Simulation summary

Li$_{4}$Co$_{3}$OF$_{8}$ [Cm], V$_{\mathrm{F}}^{0}$ defect (site 6 of 8), calculated in a cell of 48 atoms | PBEsol | M$_{tot}$ per cell 26 μB | maximum site-projected spin moment 2.539 μB
Al$_{2}$O$_{3}$ (alumina) [R$\bar{3}$], Si$_{\mathrm{Al}}$ defect (site 2 of 3), 1/16 substitution | PBEsol | M$_{tot}$ per cell 0.926 μB | maximum site-projected spin moment 0.620 μB
GeSiO$_{4}$ [Cmmm], V$_{\mathrm{Si}}^{0}$ defect, calculated in a cell of 24 atoms | PBEsol (remark: doubtful: the moment doesn't fit the electron count, so bands are partly filled on this k-mesh) | M$_{tot}$ per cell 3.656 μB | maximum site-projected spin moment 0.416 μB
Sc2InGaO6 [Cm], F substituting for O (next to 1 Ga), 1 in 18 | PBE | M$_{tot}$ per cell 0.944 μB | maximum site-projected spin moment 0.153 μB
NiHfO3 [R-3], neutral Ni vacancy, 40-atom cell | r2SCAN | M$_{tot}$ per cell 12 μB | maximum site-projected spin moment 1.660 μB
MgCd3O4 [Amm2], Ag substituting for Mg, 1 in 4 | r2SCAN | M$_{tot}$ per cell 1 μB | maximum site-projected spin moment 0.333 μB
CuPt-ordered Ga$_{2}$PAs, V$_{\mathrm{Ga}}^{0}$ defect (next to 3 As and 1 P), calculated in a cell of 28 atoms | PBEsol (remark: doubtful) | M$_{tot}$ per cell 0.000 μB | maximum site-projected spin moment 0.000 μB
double perovskite Ba$_{2}$AgO$_{6}$I, Te$_{\mathrm{I}}$ defect, 1/4 substitution | PBE (remark: doubtful) | M$_{tot}$ per cell 0.000 μB | maximum site-projected spin moment 0.000 μB
ScSbO$_{4}$ [Cmmm], Mn$_{\mathrm{Sc}}$ defect, 1/4 substitution | PBE | M$_{tot}$ per cell 3.969 μB | maximum site-projected spin moment 3.570 μB
Al$_{4}$PAs$_{3}$ [R3m], Si$_{\mathrm{Al}}$ defect (site 1 of 4), biaxial ε$_{∥}$ = +3% in (0001) ({111} in cubic indices), 1/16 substitution | LDA (remark: doubtful: the moment doesn't fit the electron count, so bands are partly filled on this k-mesh) | M$_{tot}$ per cell 0.606 μB | maximum site-projected spin moment 0.059 μB
In$_{2}$SeS, P$_{\mathrm{Se}}$ defect in a sheet, 1/9 substitution | r²SCAN+D3(BJ) | M$_{tot}$ per cell 1 μB | maximum site-projected spin moment 0.327 μB
HfZrN2Cl2, neutral N vacancy (next to 3 Hf and 1 Zr) in a sheet, 24-atom cell | HSEsol (remark: doubtful) | M$_{tot}$ per cell 0.500 μB | maximum site-projected spin moment 0.054 μB
SnGeO$_{4}$ [P$\bar{4}$2$_{1}$m], V$_{\mathrm{Sn}}^{0}$ defect, calculated in a cell of 24 atoms | RPBE | M$_{tot}$ per cell 3.981 μB | maximum site-projected spin moment 0.566 μB
ZrSnGeSi$_{3}$N$_{8}$ [R3m], V$_{\mathrm{N}}^{0}$ defect (next to 1 Ge, 2 Si and 1 Zr), calculated in a cell of 28 atoms | LDA (remark: doubtful: the moment doesn't fit the electron count, so bands are partly filled on this k-mesh) | M$_{tot}$ per cell 0.784 μB | maximum site-projected spin moment 0.156 μB
Si3N4 [I41/amd], Al substituting for Si (6-fold site), 1 in 12 | PBE (remark: doubtful: the moment doesn't fit the electron count, so bands are partly filled on this k-mesh) | M$_{tot}$ per cell 0.503 μB | maximum site-projected spin moment 0.062 μB
AgReO4 [I41/a], neutral Ag vacancy, 48-atom cell | PBE | M$_{tot}$ per cell 1 μB | maximum site-projected spin moment 0.096 μB